First-principles data

At the r2SCAN+U+rVV10 level, monoclinic KCuMnBr$_{5}$ in C2/c, No. 15 shows a Br 4p PDOS per atom integrated over occupied states of 5.6 and a centre of gravity of the occupied Br 4p states with respect to the Fermi energy of -2.31 eV.

According to r2SCAN+rVV10, tetragonal Ba$_{2}$IrNSe in P4/mmm, No. 123 has a Ba 5p PDOS per atom integrated over occupied states of 6.0, a centre of gravity of the occupied Ba 5p states with respect to the Fermi energy of -13.30 eV, an Ir 5d PDOS per atom integrated over occupied states of 7.7, a centre of gravity of the occupied Ir 5d states with respect to the Fermi energy of -2.40 eV, a N 2p PDOS per atom integrated over occupied states of 4.2 and a centre of gravity of the occupied N 2p states with respect to the Fermi energy of -4.60 eV.

At the r²SCAN level, Cs2KAgF6 in Fm-3m shows a Cs 5p PDOS per atom integrated over occupied states of 5.9, a barycentre of the filled part of the Cs 5p band referenced to the valence band edge E$_{v}$ of -5.65 eV, a K 3p PDOS per atom integrated over occupied states of 6.0, a barycentre of the filled part of the K 3p band referenced to the valence band edge E$_{v}$ of -10.45 eV, an Ag 4d PDOS per atom integrated over occupied states of 8.9 and a barycentre of the filled part of the Ag 4d band referenced to the valence band edge E$_{v}$ of -3.48 eV.

According to r²SCAN, monoclinic La$_{5}$In$_{4}$ in C2/m, No. 12 has a La 5d PDOS per atom integrated over occupied states of 2.0, a centre of gravity of the occupied La 5d states with respect to the Fermi energy of -1.22 eV, a La 4f PDOS per atom integrated over occupied states of 0.1, a centre of gravity of the occupied La 4f states with respect to the Fermi energy of -0.76 eV, an In 5s PDOS per atom integrated over occupied states of 1.2 and a centre of gravity of the occupied In 5s states with respect to the Fermi energy of -5.20 eV.

According to r²SCAN, Li2CaPuS4 in I-4m2 has a Pu 6d PDOS per atom integrated over occupied states of 2.5, a Pu 5f PDOS per atom integrated over occupied states of 5.1, a barycentre of the filled part of the Pu 5f band referenced to the valence band edge E$_{v}$ of -1.15 eV, a S 3p PDOS per atom integrated over occupied states of 4.9 and a barycentre of the filled part of the S 3p band referenced to the valence band edge E$_{v}$ of -1.73 eV.

At the r²SCAN level, trigonal LaHfTaO$_{6}$ in P-31c, No. 163 shows a La 5d PDOS per atom integrated over occupied states of 1.0, a barycentre of the filled part of the La 5d band referenced to the valence band edge E$_{v}$ of -2.49 eV, a La 4f PDOS per atom integrated over occupied states of 0.2, a barycentre of the filled part of the La 4f band referenced to the valence band edge E$_{v}$ of -1.41 eV, a Hf 5d PDOS per atom integrated over occupied states of 1.7 and a barycentre of the filled part of the Hf 5d band referenced to the valence band edge E$_{v}$ of -2.84 eV.

At the r²SCAN level, trigonal PbGaTeO$_{6}$ in P-31c, No. 163 shows a Pb 6s PDOS per atom integrated over occupied states of 1.5, a centre of gravity of the occupied Pb 6s states with respect to the Fermi energy of -6.17 eV, a Pb 6p PDOS per atom integrated over occupied states of 0.9, a centre of gravity of the occupied Pb 6p states with respect to the Fermi energy of -4.47 eV, a Ga 4s PDOS per atom integrated over occupied states of 0.5 and a centre of gravity of the occupied Ga 4s states with respect to the Fermi energy of -6.86 eV.

According to r²SCAN, SrLaAu in Cmcm has a La 5d PDOS per atom integrated over occupied states of 2.6, a centre of gravity of the occupied La 5d states with respect to the Fermi energy of -0.98 eV, a La 4f PDOS per atom integrated over occupied states of 0.1, a centre of gravity of the occupied La 4f states with respect to the Fermi energy of -1.28 eV, an Au 5d PDOS per atom integrated over occupied states of 9.7 and a centre of gravity of the occupied Au 5d states with respect to the Fermi energy of -4.55 eV.

According to r²SCAN, YAg2Au8 in C2/m has an Y 4d PDOS per atom integrated over occupied states of 2.3, a centre of gravity of the occupied Y 4d states with respect to the Fermi energy of -3.45 eV, an Ag 4d PDOS per atom integrated over occupied states of 9.9, a centre of gravity of the occupied Ag 4d states with respect to the Fermi energy of -4.55 eV, an Au 5d PDOS per atom integrated over occupied states of 9.7 and a centre of gravity of the occupied Au 5d states with respect to the Fermi energy of -4.48 eV.

According to r2SCAN+rVV10, hexagonal Rb$_{4}$K$_{2}$BiAs in P-6m2, No. 187 has a Bi 6p PDOS per atom integrated over occupied states of 4.7, a barycentre of the filled part of the Bi 6p band referenced to the valence band edge E$_{v}$ of -0.41 eV, an As 4s PDOS per atom integrated over occupied states of 1.8, a barycentre of the filled part of the As 4s band referenced to the valence band edge E$_{v}$ of -8.45 eV, an As 4p PDOS per atom integrated over occupied states of 4.7 and a barycentre of the filled part of the As 4p band referenced to the valence band edge E$_{v}$ of -0.33 eV.

At the r2SCAN+U level, monoclinic TiNbO$_{4}$ in Cm, No. 8 shows a Ti 3d PDOS per atom integrated over occupied states of 1.9, a barycentre of the filled part of the Ti 3d band referenced to the valence band edge E$_{v}$ of -5.23 eV, a Nb 4d PDOS per atom integrated over occupied states of 2.7, a barycentre of the filled part of the Nb 4d band referenced to the valence band edge E$_{v}$ of -5.70 eV, an O 2p PDOS per atom integrated over occupied states of 4.9 and a barycentre of the filled part of the O 2p band referenced to the valence band edge E$_{v}$ of -5.35 eV.

According to r²SCAN, tetragonal LaCo$_{2}$Al$_{2}$B in P4/mmm, No. 123 has an Al 3p PDOS per atom integrated over occupied states of 2.1, a centre of gravity of the occupied Al 3p states with respect to the Fermi energy of -3.03 eV, a B 2p PDOS per atom integrated over occupied states of 2.5 and a centre of gravity of the occupied B 2p states with respect to the Fermi energy of -3.64 eV.

At the r2SCAN+rVV10 level, Ba6Au3IBr2 in C2/m shows a Br 4p PDOS per atom integrated over occupied states of 5.8 and a centre of gravity of the occupied Br 4p states with respect to the Fermi energy of -5.50 eV.

At the r2SCAN+U level, Li4MnSiO6 in C2 shows a Mn 3d PDOS per atom integrated over occupied states of 4.8, a barycentre of the filled part of the Mn 3d band referenced to the valence band edge E$_{v}$ of -3.49 eV, a Si 3p PDOS per atom integrated over occupied states of 0.8, a barycentre of the filled part of the Si 3p band referenced to the valence band edge E$_{v}$ of -4.63 eV, an O 2p PDOS per atom integrated over occupied states of 5.2 and a barycentre of the filled part of the O 2p band referenced to the valence band edge E$_{v}$ of -2.48 eV.

According to r²SCAN, CaY2Sn9 in P4/mmm has an Y 4d PDOS per atom integrated over occupied states of 2.2, a centre of gravity of the occupied Y 4d states with respect to the Fermi energy of -2.95 eV, a Sn 5s PDOS per atom integrated over occupied states of 1.6, a centre of gravity of the occupied Sn 5s states with respect to the Fermi energy of -7.13 eV, a Sn 5p PDOS per atom integrated over occupied states of 2.6 and a centre of gravity of the occupied Sn 5p states with respect to the Fermi energy of -3.21 eV.

At the r²SCAN level, GdBiO4 in P21/c shows a Bi 6p PDOS per atom integrated over occupied states of 1.1, a barycentre of the filled part of the Bi 6p band referenced to the valence band edge E$_{v}$ of -3.81 eV, an O 2p PDOS per atom integrated over occupied states of 4.9 and a barycentre of the filled part of the O 2p band referenced to the valence band edge E$_{v}$ of -1.74 eV.

At the r²SCAN level, tetragonal Cs$_{4}$Cd$_{3}$F$_{10}$ in I4/mmm, No. 139 shows a Cs 5p PDOS per atom integrated over occupied states of 5.9, a barycentre of the filled part of the Cs 5p band referenced to the valence band edge E$_{v}$ of -5.28 eV, a Cd 4d PDOS per atom integrated over occupied states of 9.9, a barycentre of the filled part of the Cd 4d band referenced to the valence band edge E$_{v}$ of -5.18 eV, a F 2p PDOS per atom integrated over occupied states of 5.8 and a barycentre of the filled part of the F 2p band referenced to the valence band edge E$_{v}$ of -1.61 eV.

According to r2SCAN+rVV10, CsK4CuSb2 in R-3m has a Cs 5p PDOS per atom integrated over occupied states of 6.0, a barycentre of the filled part of the Cs 5p band referenced to the valence band edge E$_{v}$ of -10.12 eV, a K 3p PDOS per atom integrated over occupied states of 6.0, a barycentre of the filled part of the K 3p band referenced to the valence band edge E$_{v}$ of -15.08 eV, a Cu 3d PDOS per atom integrated over occupied states of 9.8 and a barycentre of the filled part of the Cu 3d band referenced to the valence band edge E$_{v}$ of -1.99 eV.

At the r2SCAN+rVV10 level, ammonium fluoride-III shows a N 2p PDOS per atom integrated over occupied states of 4.2, a barycentre of the filled part of the N 2p band referenced to the valence band edge E$_{v}$ of -5.53 eV, a H 1s PDOS per atom integrated over occupied states of 0.5, a barycentre of the filled part of the H 1s band referenced to the valence band edge E$_{v}$ of -5.63 eV, a F 2p PDOS per atom integrated over occupied states of 5.7 and a barycentre of the filled part of the F 2p band referenced to the valence band edge E$_{v}$ of -0.53 eV.

According to r²SCAN, monoclinic ZrMnZn$_{11}$ in C2/m, No. 12 has a Zr 4d PDOS per atom integrated over occupied states of 3.8, a centre of gravity of the occupied Zr 4d states with respect to the Fermi energy of -1.94 eV, a Mn 3d PDOS per atom integrated over occupied states of 5.9, a centre of gravity of the occupied Mn 3d states with respect to the Fermi energy of -3.04 eV, a Zn 3d PDOS per atom integrated over occupied states of 10 and a centre of gravity of the occupied Zn 3d states with respect to the Fermi energy of -7.88 eV.

At the r2SCAN+U level, triclinic LiMn$_{2}$(PO$_{4}$)$_{2}$·2H$_{2}$O in P1, No. 1 shows a Mn 3d PDOS per atom integrated over occupied states of 5.0, a barycentre of the filled part of the Mn 3d band referenced to the valence band edge E$_{v}$ of -3.22 eV, a H 1s PDOS per atom integrated over occupied states of 0.4, a barycentre of the filled part of the H 1s band referenced to the valence band edge E$_{v}$ of -8.70 eV, a P 3p PDOS per atom integrated over occupied states of 1.0 and a barycentre of the filled part of the P 3p band referenced to the valence band edge E$_{v}$ of -6.38 eV.

At the r2SCAN+rVV10 level, monoclinic C$_{12}$H$_{11}$ClN$_{2}$O$_{8}$ in C2/c, No. 15 shows a N 2p PDOS per atom integrated over occupied states of 3.5, a barycentre of the filled part of the N 2p band referenced to the valence band edge E$_{v}$ of -6.25 eV, a Cl 3p PDOS per atom integrated over occupied states of 1.4 and a barycentre of the filled part of the Cl 3p band referenced to the valence band edge E$_{v}$ of -6.98 eV.

According to r2SCAN+rVV10, triclinic C$_{10}$H$_{13}$NO$_{5}$ in P-1, No. 2 has a C 2p PDOS per atom integrated over occupied states of 2.7, a barycentre of the filled part of the C 2p band referenced to the valence band edge E$_{v}$ of -4.75 eV, a H 1s PDOS per atom integrated over occupied states of 0.5, a barycentre of the filled part of the H 1s band referenced to the valence band edge E$_{v}$ of -6.01 eV, an O 2p PDOS per atom integrated over occupied states of 4.9 and a barycentre of the filled part of the O 2p band referenced to the valence band edge E$_{v}$ of -3.13 eV.

At the r²SCAN level, tetragonal Nb$_{8}$Ni$_{2}$PdSb$_{4}$ in I-42m, No. 121 shows a Sb 5s PDOS per atom integrated over occupied states of 1.4, a centre of gravity of the occupied Sb 5s states with respect to the Fermi energy of -10.47 eV, a Sb 5p PDOS per atom integrated over occupied states of 3.4 and a centre of gravity of the occupied Sb 5p states with respect to the Fermi energy of -3.88 eV.